rev-vdW-DF2 gives a bilayer of GaSe-type In2SeTe (Se-In-In-Te from the bottom) in AbbA CbbC stacking (sites lettered from the bottom, anions in capitals) (remark: not checked against measurements; sensitive to the choice of valence shells) an energy difference from the AbbA BaaB stacking of -12.61 meV per unit cell and an interlayer gap Δz between the interfacial atomic planes of 3.030 Å.

HSE06-D3(BJ) on r²SCAN+rVV10 geometries gives a bilayer of GaSe-type Ga2SSe (Se-Ga-Ga-S from the bottom) on GaSe-type Ga2SSe (S-Ga-Ga-Se from the bottom) midway between AbbA BaaB and AbbA CbbC stacking (sites lettered from the bottom, anions in capitals) (remark: not checked against measurements; sensitive to the layer spacing, which this method didn't relax) an energy difference from the AbbA BaaB stacking of 18.62 meV per unit cell.